Compound & Case & Functional & Remark & E_des(etch product) [eV] \\
\hline
InF3(01-12) slab & reaction In(OiPr)3* → In vacancy + In(OiPr)3(g) at a top In atom (originally bonded to 6 F), 1.17 nm² surface cell & HSE06-D3(BJ)//r2SCAN+rVV10 & not checked against measurements; a state may be metastable & 4.89 \\
fluorinated (-111) surface of monoclinic HfO2 with 18.3 F atoms per nm² & reaction Hf(py)* + 4 F* → Hf vacancy + HfF4(py)(g) (py = pyridine) at a top Hf atom (originally bonded to 6 F; already out on the surface, 6.3 Å from its lattice site), with surface reconstruction, 1.31 nm² surface cell & RPBE//r2SCAN+rVV10 & not checked against measurements; the surface has many rebuilt forms, and lower ones may exist; the surface is metastable, as it has a lower form & 0.01 \\
(100) HfF4 with one additional HfF4 unit & reaction HfI4* → HfI4(g) at the added Hf atom (originally bonded to 6 F), 1.52 nm² surface cell & HSE06-D3(BJ)//r2SCAN+rVV10 & not checked against measurements & 1.47 \\
5-fold site on the ScF3(100) surface & reaction Sc(OiPr)3* → Sc vacancy + Sc(OiPr)3(g) at a top Sc atom (originally bonded to 5 F), 1.62 nm² surface cell & rev-vdW-DF2//r2SCAN+rVV10 & not checked against measurements; a state may be metastable; includes a rearrangement of the surface; the vacancy's form may be peculiar to r2SCAN+rVV10 & 4.95 \\
α-Al2O3 (0001), clean surface & reaction AlCl3(PEt3)* + 3 H* (on O) → Al vacancy holding 3 H + AlCl3(PEt3)(g) at a top Al atom (originally bonded to 3 O), 1.37 nm² surface cell & HSE06-D3(BJ)//r2SCAN+rVV10 & not checked against measurements; a state may be metastable & 3.29 \\
α-AlF3(01-12) at its sixfold site & reaction Al(OH)3* → Al vacancy + Al(OH)3(g) at a top Al atom (originally bonded to 6 F), 1.92 nm² cell & RPBE//r2SCAN+rVV10 & not checked against measurements; a state may be metastable & 4.02 \\
NiF2(110) slab & reaction Ni(Me2amd)* + F* → Ni vacancy + NiF(Me2amd)(g) (Me2amd = N,N'-dimethylacetamidinate) at a top Ni atom (originally bonded to 5 F), 1.20 nm² surface cell & r2SCAN+rVV10 & not checked against measurements & 6.11 \\
Cl-covered monoclinic HfO2(-111), 9.2 Cl atoms/nm² & reaction Hf(dmpe)* + 4 Cl* → Hf vacancy + HfCl4(dmpe)(g) (dmpe = 1,2-bis(dimethylphosphino)ethane) at a top Hf atom (originally bonded to 4 O and 3 Cl), 1.31 nm² surface cell & r2SCAN+rVV10 & not checked against measurements; includes the strain of a crowded layer; may include a rearrangement of the surface & 1.72 \\
fluorine-terminated rutile SnO2(110) at 9.3 F nm⁻² & reaction Sn(NMe3)* + 4 F* → Sn vacancy + SnF4(NMe3)(g) at a top Sn atom (originally bonded to 5 O and 1 F), 1.29 nm² surface cell & r2SCAN+rVV10 & not checked against measurements; a state may be metastable; sensitive to the slab's thickness & 4.78 \\
(100) HfF4 with one additional HfF4 unit & reaction Hf(CO)* + 4 F* → HfF4(CO)(g) at the added Hf atom (originally bonded to 6 F), 1.52 nm² surface cell & RPBE//r2SCAN+rVV10 & not checked against measurements & -0.09 \\
non-crystalline GaF3 & reaction Ga(Me2amd)3* → Ga vacancy + Ga(Me2amd)3(g) (Me2amd = N,N'-dimethylacetamidinate) at a top Ga atom (originally bonded to 5 F), 1.39 nm² surface cell & ωB97M-V//r2SCAN+rVV10 & not checked against measurements; a state may be metastable; crowded by its periodic images; one site of one small amorphous model & 4.15 \\
clean rutile GeO2(110) surface & reaction Ge(hfac)4* + 4 H* (on O) → Ge vacancy holding 4 H + Ge(hfac)4(g) at a top Ge atom (originally bonded to 5 O), 1.43 nm² surface cell & rev-vdW-DF2//r2SCAN+rVV10 & not checked against measurements; a state may be metastable; crowded by its periodic images; sensitive to the slab's thickness & 1.72 \\
MgCl2(10-14) slab & reaction Mg(PF3)* + 2 Cl* → Mg vacancy + MgCl2(PF3)(g) at a top Mg atom (originally bonded to 5 Cl), 1.56 nm² surface cell & rev-vdW-DF2//r2SCAN+rVV10 & not checked against measurements & 3.13 \\
FeCl2(10-14) slab & reaction Fe(CH3CN)* + 2 Cl* → Fe vacancy + FeCl2(CH3CN)(g) at a top Fe atom (originally bonded to 5 Cl), 1.50 nm² surface cell & r2SCAN+rVV10 & not checked against measurements; includes a rearrangement of the surface; the vacancy's form may be peculiar to r2SCAN+rVV10 & 2.14 \\